Computed values

SiHI$_2$* dissociation into SiI$_2$* and H* on Si-terminated Mo$_3$Si(110) with 14.8 preadsorbed N atoms per nm², periodic surface cell of 1.35 square nanometres by r2SCAN+rVV10//rev-vdW-DF2 (remark: the same calculation in rev-vdW-DF2 missed its lab check on clean surfaces' barriers; the surface itself rearranges; the layer rearranges into a lower form than its reference; the layer has a lower arrangement that the search missed; counts from the reactant's rearranged layer; the top may be too high, as its layer is in a higher form than the reactant's; may include a further rebuilding of the surface; the top lies below the separated reactants or products) => intrinsic activation energy of the surface step, from the adsorbed reactant 0.52 eV
splitting of chemisorbed CH$_3$CH$_2$CHC into adsorbed CH$_3$CHCHC and a hydrogen adatom on Al-terminated Ni$_2$Al$_3$(10$\bar{1}$1) by rev-vdW-DF2 (remark: this method missed its lab check) => intrinsic activation energy of the surface step, from the adsorbed reactant 1.01 eV
SiH$_4$* → SiH$_3$* + H* on Co/Si-terminated CoSi(100) with 3.4 preadsorbed CH$_2$CHCH$_2$ per nm², periodic surface cell of 1.17 square nanometres by RPBE//rev-vdW-DF2 (remark: the layer rearranges into a higher form than its reference, and a lower one may exist; it may split as it lands; the reactant is unbound in this method, so this means little) => intrinsic activation energy of the surface step, from the adsorbed reactant 0.13 eV
dissociation of adsorbed MoBr$_4$ into adsorbed MoBr$_3$ and Br on O-precovered Mo(110) (10.7 O atoms per nm²), periodic surface cell of 1.12 square nanometres by optB88-vdW//rev-vdW-DF2 (remark: the same calculation in rev-vdW-DF2 missed its lab check on clean surfaces' barriers; a bond is so stretched that an adsorbate may be little more than its pieces; the layer rearranges into a higher form than its reference, and a lower one may exist; it may split as it lands; the layer has a lower arrangement that the search missed) => intrinsic activation energy of the surface step, from the adsorbed reactant 0.05 eV
H loss from SiH$_3$N(CH$_3$)$_2$* to give SiH$_2$N(CH$_3$)$_2$* and H* on the Si-terminated (112) facet of tetragonal-phase MoSi$_2$ already carrying 14.5 F adatoms per nm², periodic surface cell of 1.24 square nanometres by optB88-vdW//rev-vdW-DF2 (remark: the same calculation in rev-vdW-DF2 missed its lab check on clean surfaces' barriers; the surface itself rearranges; the layer has a lower arrangement that the search missed; the barrier may be too high, as the path starts above the reactants' lowest state; the layer rearranges into a higher form than its reference, and a lower one may exist; may include a further rebuilding of the surface) => intrinsic activation energy of the surface step, from the adsorbed reactant 1.37 eV
dissociation of adsorbed CH$_3$OH into adsorbed CH$_2$OH and H on F-precovered Rh(111) (11.9 F atoms per nm²), periodic surface cell of 1.01 square nanometres by RPBE//rev-vdW-DF2 (remark: the barrier may be too high, as the path starts above the reactants' lowest state; only an estimate, as no saddle converged) => intrinsic activation energy of the surface step, from the adsorbed reactant 1.93 eV
CoH(PF$_3$)$_2$* dissociation into CoH(PF$_3$)* and PF$_3$* on the Co/Si-terminated CoSi$_2$(110) surface by rev-vdW-DF2 (remark: this method missed its lab check) => intrinsic activation energy of the surface step, from the adsorbed reactant 0.71 eV
reaction Al(Me-amd)Cl* → Al(Me-amd)* + Cl* on Al/Cu-terminated η2-CuAl(001) (axes b < c < a), Me-amd: N,N'-dimethylacetamidinate by rev-vdW-DF2 (remark: this method missed its lab check) => intrinsic activation energy of the surface step, from the adsorbed reactant 1.22 eV